Calculated properties

r²SCAN molecular dynamics predicts that the recoil ejection of H from the surface of Si(111), with one H on each top Si atom, then modified (added HCl: 5.2 per nm²) (kick along the outward normal to the H atom, which has 1 H-Si bond to the surface and lies 2.27 Å below the highest atom, 1.15 nm² cell at 0 K) (remark: not checked against measurements) has an outward kinetic energy of escaped hydrogen (estimated, 4.203 eV recoil) of 0.16 eV, an outward kinetic energy of escaped hydrogen (estimated, 4.348 eV recoil) of 0.36 eV and an outward kinetic energy of escaped hydrogen (estimated, 5.477 eV recoil) of 1.43 eV.